Formula; Space group; Method; Calculated band gap [eV]
potassium titanium fluoride (KTiF₅); Immm; r2SCAN+D3(BJ)-ATM; 4.74